## the gas-phase protolysis Ni(dmap)2 + CH3OH → Ni(CH3O)(dmap) + Hdmap, Hdmap: 1-dimethylamino-2-propanol, dmap: 1-dimethylamino-2-propoxide
ωB97X-D3(BJ) results
Ni-O bond length in the first product (bond formed by the reaction): 1.79 Å
Mayer bond order (MBO) of the newly formed Ni–O bond in the first product: 0.89
net atomic charge of Ni in the first product by Hirshfeld partitioning: 0.37 e
new H–O bond length in the second product: 0.97 Å
Mayer bond order of the second product's new hydrogen–oxygen bond: 0.96

## gas-phase protolysis Ni(CH2CHCH2)Cp + CH3C(O)OH → Ni(CH2CHCH2)(CH3C(O)O) + CpH
ωB97X-D3(BJ) results
Ni-O bond length in the first product (bond formed by the reaction): 1.96 Å
Mayer bond order (MBO) of the newly formed Ni–O bond in the first product: 1.03
net atomic charge of Ni in the first product by Hirshfeld partitioning: 0.18 e
new H–C bond length in the second product: 1.11 Å
Mayer bond order of the second product's new hydrogen–carbon bond: 0.92